Computed values

compound, case, functional, remark, passivation reaction energy (negative if exothermic) exchanging atoms with Cl2 molecules and O2 molecules (Fermi level at mid-gap of monolayer MoS2) [eV]
O dangling bond (backed by one Al) with Cl in place of the O near the interface of amorphous Al2O3 on monolayer MoS2, 0.3 Å into the amorphous Al2O3 from interface 2, r2SCAN+rVV10, one site in one model; includes a wider rearrangement of the stack; not checked against measurements, -0.36